Simulation summary

formula & symmetry & system & functional & remark & eQV_zz/h of the ⁹³Nb nucleus [MHz] \\
\hline
monoclinic ZrO2 & P21/c & Cl on O's site next to Nb on Zr's site, charge +1, spin 1/2, on the O site with 3 Zr at a mean 2.09 Å, about C1 symmetry, nucleus: Nb with 6 O at 2.03 to 2.20 Å and 1 Cl at 2.37 Å, part of the defect and with the most spin & PBEsol on HSE06 geometries & not checked against measurements & 63.5 \\